Crystal & System & Method & Remark & Result \\
\hline
subsurface interstitial Cl under the Si-terminated CoSi2(111) surface & 2.0 Cl atoms/nm², most stable site up to 2.58 Å deep & rev-vdW-DF2 & metastable, as a structure with a displaced host atom lies over 1 eV lower & maximum relaxation distance of any host atom 0.82 Å; energy cost of distorting the host lattice 3.75 eV \\
Cl adsorbed on Al/Sc-terminated Al$_{3}$Sc(111) & 1.1 Cl atoms/nm², most stable site & rev-vdW-DF2 & - & maximum relaxation distance of any host atom 0.18 Å; energy cost of distorting the host lattice 0.14 eV \\
atomic P on the Si-terminated tetragonal MoSi2(112) surface & 1.2 P atoms/nm², most stable site & rev-vdW-DF2 & - & maximum relaxation distance of any host atom 0.50 Å; energy cost of distorting the host lattice 0.35 eV \\
the transition state for diffusion of H into the W(110) surface & the most weakly bound atom of an adsorbed layer of 15.8 H atoms/nm² (9 per cell), with the others left on the surface, between its most stable site on the surface and that up to 2.15 Å deep & rev-vdW-DF2 & the saddle leads to a state with another adatom moved & Δr$_{max}$ of the host atoms (due to all H in the cell) 0.27 Å; total host strain energy E$_{strain}$ from all H atoms in the cell 0.54 eV \\